DFT results

formula & symmetry & system & functional & result & experiment \\
\hline
BeZnSi$_2$P$_4$ & C2, No. 5 & - & r2SCAN & D$_{calc}$ 2.97 g/cm3; cohesion energy 3.94 eV/atom & - \\
Ca$_4$MgFe$_8$O$_{17}$(111) & P1, No. 1 & - & r²SCAN+U+rVV10 & surface energy per unit area 1.29 J m⁻² & - \\
Ti$_5$Te(001) & C2/m, No. 12 & - & r2SCAN & surface energy per unit area 1.07 J m⁻² & - \\
CaV$_3$O$_6$ & Immm, No. 71 & - & r2SCAN & shear modulus of elasticity 92 GPa; elastic modulus (E) 234 GPa & - \\
Zn$_2$InPN$_4$ & Pmn2$_1$, No. 31 & - & HSE06 & calculated minimum direct band gap 2.87 eV; calculated band-gap energy (incl. SOC) 2.86 eV & - \\
HfNi$_2$Rh & P4/mmm, No. 123 & - & r2SCAN & volume 13.5 A^3/atom & - \\
Ti$_3$GaH(221) & Pm$\bar{3}$m, No. 221 & - & r2SCAN & surface energy per unit area 2.09 J m⁻² & - \\
Mg$_2$Al$_2$Se$_5$ & P$\bar{3}$m1, No. 164 & - & HSE06 & calculated band gap E$_g$ 2.04 eV & - \\
γ-zinc orthophosphate & P2$_1$/c, No. 14 & - & r²SCAN+rVV10 & magnetic moment per atom 0.00 μB/atom & - \\
WMo$_3$Sb$_4$O$_4$F$_{36}$ & P1, No. 1 & - & r²SCAN+rVV10 & bulk modulus B 18 GPa & - \\
Li$_3$PaSe$_4$ & P2/c, No. 13 & - & r2SCAN & enthalpy of formation -1.53 eV/atom & - \\
NdZnGa$_3$ & I4mm, No. 107 & - & r2SCAN & enthalpy of formation -0.54 eV/atom & - \\
Cu2HgIn2S5 & C2221 & - & HSE06+D3 & magnetic moment per atom 0.00 μB/atom & - \\
Hf$_2$Al$_3$C$_4$ & P6$_3$/mmc, No. 194 & Cl interstitial defect & r2SCAN & E$_{bind}$ (single Cl interstitial) -6.41 eV; volume occupied by a single inserted Cl atom 18.0 Å³; net cell magnetic moment change ΔM for one added Cl atom 0.00 Bohr magnetons & - \\
Mg2TeSe & R3m & P on Se's site & the study of a defect (r²SCAN+rVV10, against HSE06's band edges, with one trapped carrier's self-interaction removed) & formation energy of the defect with the Fermi level at mid-gap, under growth conditions that favour it 0.71 eV & - \\
Pt7ZnGe2 & I4/mmm & - & r2SCAN & bulk modulus B 210 GPa & - \\
defect stannite zinc gallium selenide(103) & - & - & r2SCAN & surface energy per unit area 0.43 J m⁻² & - \\
AgIn3Sb2Te2 & P-4m2 & - & QSGW & minimum direct band gap (QSGW) 0.67 eV & - \\
baddeleyite-type hafnia & - & Bi dopant on a Hf site & the study of a defect in DD-RSH-CAM (with r²SCAN's lattice and size correction) & DD-RSH-CAM donor ionization energy 4.41 eV; defect acceptor level above the VBM (DD-RSH-CAM) 2.46 eV; DD-RSH-CAM depth of the defect's deepest level from the nearer band edge 2.46 eV & - \\
AuGeAs & C2, No. 5 & - & r²SCAN+rVV10 & enthalpy of formation -0.08 eV/atom & - \\
Y$_4$AgSe$_3$ & Cmmm, No. 65 & - & r2SCAN & calculated band gap E$_g$ 0.00 eV & - \\
La$_2$Ni$_3$IrGe$_4$(100) & P4mm, No. 99 & NSP calculation & r2SCAN & surface energy per unit area 1.29 J m⁻² & - \\
Bi$_{14}$PdBr$_{16}$(1$\bar{1}$0) & P$\bar{1}$, No. 2 & - & the study of adsorption in HSE06 (starting from r²SCAN+rVV10's structures) & E$_{ads}$ of CO (HSE06) -0.06 eV & - \\
K2Zn(NH2)4 & P21/c & - & r2SCAN & volume 10.8 A^3/atom & - \\
Cu$_2$InAlSeS$_3$ & P1, No. 1 & - & HSE06 & calculated band gap E$_g$ 1.91 eV & - \\
chalcopyrite copper aluminum disulfide & - & - & r²SCANh & magnetic moment per atom 0.00 μB/atom & - \\
Rb$_2$Zn$_2$O$_3$(111) & C2/m, No. 12 & - & r2SCAN & surface energy per unit area 0.42 J m⁻² & - \\
BaS$_4$O$_{13}$ & C2/c, No. 15 & - & PBE0 & magnetic moment per atom 0.00 μB/atom & - \\
Sr2Al2O5 & Ima2 & (010) surface & r2SCAN & surface energy per unit area 1.41 J m⁻² & - \\
2H-YCuO$_2$(10$\bar{1}$0) & P6$_3$/mmc, No. 194 & - & HSE06, as a correction to r²SCAN & HSE06 electron affinity 1.81 eV; HSE06 ionization potential of the most stable surface 5.76 eV & - \\
barium trisulfide & P$\bar{4}$2$_1$m, No. 113 & - & r²SCAN+rVV10 & D$_{calc}$ 3.95 g/cm3; formation energy ΔE$_{cp}$ relative to the most competing phases -53 meV/atom; cohesion energy 4.19 eV/atom & density = 3.94 g/cm³ (single crystal, X-ray density, X-ray diffraction) \\
NbSi & Cmcm & (010) surface & r2SCAN & surface energy per unit area 1.74 J m⁻² & - \\